Relaxed structures from a DFT study of these cases:
- H2O adsorbed on a full inhibitor layer of 3-hexyne (bound by hexyne + H* → C6H11*; 2.7 per nm²) on amorphous WO3 with 4.1 OH per nm² (a model of tungsten's native oxide)
- the reaction C6H11O* + H2O → C6H12O + OH* at a full inhibitor layer of 3-hexyne (bound by hexyne + H* → C6H11*; 2.7 per nm²) on amorphous WO3 with 4.1 OH per nm² (a model of tungsten's native oxide)
- the reaction C6H11* + H2O → C6H12O + H* at a full inhibitor layer of 3-hexyne (bound by hexyne + H* → C6H11*; 2.7 per nm²) on amorphous WO3 with 4.1 OH per nm² (a model of tungsten's native oxide)

They can include metastable forms and reference structures, such as a clean host or a free molecule. Learned potentials proposed many of the starting structures, and made any amorphous part.

A slab (C24H46O75W24), relaxed in r2SCAN+rVV10 with the first 41 atoms held:
169
Lattice="13 0 0 -6.5 11.2583 0 0 0 32.5" pbc="T T F"
O 9.265 6.312 6
O 4.03 7.802 6.834
O 5.083 1.396 6.901
O 6.802 7.093 6.996
W 8.525 6.497 7.505
O 9.619 2.319 7.848
W 5.19 7.299 7.954
O -4.59 11.031 8.09
O 8.461 4.839 8.161
O -3.351 7.589 8.39
W 5.209 1.922 8.495
O -0.436 8.037 8.541
O 4.078 3.421 8.591
O 6.772 2.964 8.651
O 0 2.267 8.779
O 4.562 5.848 8.786
O 1.914 5.646 9.039
W 8.707 3.062 9.056
O 5.324 8.605 9.173
O 6.236 0.538 9.312
O -2.498 9.727 9.434
O 3.776 1.086 9.534
O 7.17 6.813 9.628
W -1.751 8.041 9.59
W 3.143 4.679 9.686
W -3.952 10.958 9.659
O -5.116 9.355 10.006
O -2.032 6.262 10.066
O 8.383 1.628 10.191
O 9.856 3.882 10.182
O 2.038 3.284 10.321
W 0.402 2.379 10.408
O 1.269 0.734 10.642
W 6.707 8.163 10.662
O -0.513 4.042 10.75
W 7.045 0.512 11.014
O 11.819 1.503 11.228
O 2.555 7.682 11.188
O 1.342 10.29 11.179
O 3.686 5.254 11.291
O -0.996 8.367 11.286
O 5.686 9.827 11.318
W -1.936 4.946 11.436
O 5.268 7.297 11.637
O 5.365 0.193 11.729
O -3.502 10.381 11.775
O 9.238 5.755 11.966
O 7.753 7.907 12.193
W 5.137 11.239 12.219
O -1.014 6.102 12.443
W 3.57 7.031 12.379
O 7.278 1.625 12.53
O 3.221 1.667 12.637
O 3.485 11.005 12.72
O 0.646 2.801 12.816
O 10.58 3.739 12.768
W 3.889 0.133 12.933
W -0.707 8.165 13.185
W 8.75 6.787 13.338
O -2.716 7.699 13.427
O 1.005 8.687 13.359
O 2.322 6.056 13.508
O 3.605 8.468 13.562
O -1.36 9.709 13.661
O 6.142 11.25 13.665
O 7.216 5.916 13.985
O 4.613 5.885 14.074
O 5.307 0.944 14.21
O 6.206 3.483 14.277
W 6.865 1.794 14.373
W 2.439 9.762 14.444
O 1.437 11.253 14.446
O 8.681 2.77 14.512
W 0.753 3.266 14.488
O 9.648 5.427 14.528
O -3.658 10.865 14.538
O 2.651 3.51 14.59
W 10.195 3.681 14.671
O -0.855 4.113 14.703
O 10.994 1.816 14.754
O -0.557 7.182 14.836
O 8.209 8.149 14.899
W 3.158 5.265 15.074
H -1.337 6.65 15.06
O 4.017 10.481 15.329
W 6.229 5.144 15.394
O 0.486 1.817 15.488
H 0.561 5.761 15.489
O 1.178 5.003 15.584
W -4.595 9.761 15.626
W 11.824 0.493 15.668
O 1.891 8.979 15.84
O 4.545 4.419 16.041
O 6.799 10.49 16.075
O 6.941 1.69 16.218
O 7.423 4.526 16.439
O 5.953 6.733 16.356
O 10.333 3.828 16.541
O 3.025 6.503 16.461
H 4.251 1.633 16.604
H -3.049 6.315 16.651
H -0.881 10.809 16.86
H 4.685 8.733 17.101
O -3.711 9.545 17.072
O 11.494 0.907 17.286
C -2.011 4.681 17.391
C -2.298 5.989 17.362
C 6.86 1.162 17.462
C 6.257 7.429 17.484
C 5.642 0.315 17.646
C 4.373 1.171 17.586
H 8.164 6.527 17.589
H 1.283 7.954 17.598
H -0.425 3.318 17.711
H 3.493 0.563 17.796
C 2.745 6.496 17.813
H -1.873 8.011 17.813
C 5.5 8.496 17.781
H 8.546 2.226 17.998
H 2.541 3.698 17.988
H 4.478 5.303 18.14
C -1.681 7.028 18.249
H 4.427 1.971 18.324
C -1.047 3.998 18.303
H -0.598 6.894 18.251
C 7.425 6.936 18.277
C 1.808 7.316 18.296
C 7.783 1.539 18.358
C 3.537 5.527 18.636
H 6.219 10.305 18.611
H -0.8 11.051 18.601
H -0.384 4.755 18.729
H 6.659 4.98 18.846
H 7.893 7.796 18.76
H 3.722 10.268 18.838
C 2.77 4.233 18.913
C 5.701 9.399 18.95
H 10.618 2.436 18.991
C 7.078 5.87 19.317
C -1.735 3.202 19.415
H 1.829 4.44 19.423
H 3.359 3.564 19.543
H 0.027 9.036 19.459
H 3.788 6.013 19.582
C 4.377 9.813 19.585
C -2.194 7.011 19.692
H -3.274 7.148 19.725
C 1.449 7.432 19.746
H 6.346 8.933 19.697
C 7.81 1.184 19.804
H 7.979 5.56 19.85
H 1.648 9.584 19.859
H 7.067 0.418 20.032
H -0.993 2.699 20.038
H 10.666 3.857 20.049
H 6.36 6.249 20.048
H 0.695 6.681 20.016
H 3.861 8.946 20.004
H 8.788 0.756 20.052
C 0.904 8.818 20.072
H -1.964 6.062 20.181
H -1.737 7.811 20.277
H 2.313 7.21 20.38
H 4.535 10.54 20.384
H 6.585 2.836 20.506
H 8.31 3.186 20.484
C 7.573 2.41 20.692
H 0.616 8.9 21.122
H 7.643 2.146 21.749

A slab (C24H48O76W24), relaxed in r2SCAN+rVV10 with the first 41 atoms held:
172
Lattice="13 0 0 -6.5 11.2583 0 0 0 32.5" pbc="T T F"
O 9.265 6.312 6
O 4.03 7.802 6.834
O 5.083 1.396 6.901
O 6.802 7.093 6.996
W 8.525 6.497 7.505
O 9.619 2.319 7.848
W 5.19 7.299 7.954
O -4.59 11.031 8.09
O 8.461 4.839 8.161
O -3.351 7.589 8.39
W 5.209 1.922 8.495
O -0.436 8.037 8.541
O 4.078 3.421 8.591
O 6.772 2.964 8.651
O 0 2.267 8.779
O 4.562 5.848 8.786
O 1.914 5.646 9.039
W 8.707 3.062 9.056
O 5.324 8.605 9.173
O 6.236 0.538 9.312
O -2.498 9.727 9.434
O 3.776 1.086 9.534
O 7.17 6.813 9.628
W -1.751 8.041 9.59
W 3.143 4.679 9.686
W -3.952 10.958 9.659
O -5.116 9.355 10.006
O -2.032 6.262 10.066
O 8.383 1.628 10.191
O 9.856 3.882 10.182
O 2.038 3.284 10.321
W 0.402 2.379 10.408
O 1.269 0.734 10.642
W 6.707 8.163 10.662
O -0.513 4.042 10.75
W 7.045 0.512 11.014
O 11.819 1.503 11.228
O 2.555 7.682 11.188
O 1.342 10.29 11.179
O 3.686 5.254 11.291
O -0.996 8.367 11.286
O 5.679 9.833 11.302
W -1.94 4.933 11.441
O 5.27 7.293 11.641
O 5.371 0.184 11.734
O -3.505 10.39 11.779
O 9.215 5.746 11.999
O 7.739 7.888 12.202
W 5.144 11.235 12.224
O -1.029 6.107 12.446
W 3.572 7.032 12.373
O 7.266 1.638 12.526
O 3.245 1.682 12.62
O 10.561 3.735 12.734
O 3.492 10.981 12.719
O 0.683 2.799 12.785
W 3.89 0.142 12.931
W -0.721 8.158 13.181
W 8.736 6.781 13.363
O -2.737 7.698 13.448
O 0.991 8.661 13.367
O 2.36 6.041 13.502
O 3.599 8.462 13.567
O -1.372 9.704 13.664
O 6.171 11.187 13.659
O 4.63 5.901 14.15
O 7.223 5.92 14.08
O 5.316 0.963 14.212
W 6.882 1.797 14.375
O 6.231 3.495 14.362
O 1.425 11.233 14.429
O 8.687 2.781 14.464
W 0.759 3.273 14.455
W 2.438 9.749 14.453
O -3.674 10.908 14.53
O 11.025 1.782 14.593
O 2.666 3.5 14.617
O -0.858 4.101 14.641
O 9.673 5.422 14.586
W 10.209 3.67 14.692
O -0.588 7.15 14.83
O 8.162 8.2 14.877
H -1.379 6.611 14.991
W 3.158 5.252 15.095
H 0.543 5.819 15.309
O 3.997 10.493 15.332
O 0.486 1.827 15.451
O 1.146 5.051 15.462
W 6.219 5.151 15.478
W 11.808 0.522 15.626
W -4.632 9.806 15.605
O 1.896 8.948 15.845
O 4.55 4.404 16.087
O 6.77 10.531 16.107
O 6.986 1.64 16.227
O 5.901 6.727 16.447
H 4.188 1.89 16.498
O 10.367 3.581 16.494
O 7.41 4.552 16.569
O 2.975 6.397 16.556
H -1.166 10.929 16.551
H 4.713 8.856 16.928
O -3.735 9.573 17.037
O 11.432 1.028 17.207
H 1.985 3.363 17.274
H -3.273 6.352 17.262
C 5.393 0.327 17.426
C 6.707 1.039 17.41
C 4.217 1.308 17.42
H 9.975 3.618 17.412
H 3.273 0.772 17.523
C 6.051 7.425 17.605
H -1.688 8.085 17.633
C 5.376 8.576 17.741
C 2.588 6.255 17.871
H 1.902 8.222 17.946
H 8.534 4.522 18.037
H 7.844 6.443 18.103
H 8.454 1.812 18.21
C 1.821 3.829 18.246
C -2.707 6.306 18.191
H 4.302 2.011 18.253
H 0.798 4.21 18.272
H 3.841 4.579 18.258
H -1.158 10.942 18.306
C 7.563 1.228 18.423
C 2.847 4.933 18.533
C 2.051 7.305 18.504
C -1.851 7.491 18.534
H 6.031 10.42 18.523
C 6.961 6.815 18.617
H 3.498 10.347 18.638
O 9.235 4.215 18.653
H 6.008 4.861 18.794
H -0.864 7.157 18.862
C 5.499 9.53 18.879
H 1.917 3.032 18.986
C -2.878 5.245 18.98
H 7.322 7.595 19.287
H -3.498 8.665 19.311
C 6.307 5.697 19.43
C 4.146 9.968 19.432
H 2.869 5.123 19.607
C -2.494 8.37 19.613
H 0.203 8.873 19.698
H 6.104 9.109 19.684
C 7.342 0.83 19.841
H -1.921 9.284 19.783
H 6.611 0.024 19.918
H 5.418 6.067 19.946
C 1.622 7.26 19.945
H 3.646 9.125 19.906
H -1.694 3.953 20.146
H 0.933 6.42 20.099
H 7.004 5.31 20.175
H 4.269 10.762 20.172
H 8.279 0.447 20.258
H 5.896 2.37 20.349
C -2.164 4.939 20.251
H -1.361 5.665 20.389
C 0.963 8.552 20.41
H 1.688 9.359 20.492
H 7.571 2.86 20.572
H 2.483 7.041 20.591
H -2.561 7.833 20.562
C 6.877 2.025 20.682
H 9.132 4.18 21.36
H 0.484 8.427 21.383
C 9.916 4.928 21.473
H 9.437 5.9 21.609
H 6.811 1.764 21.74
H -2.523 4.694 22.379
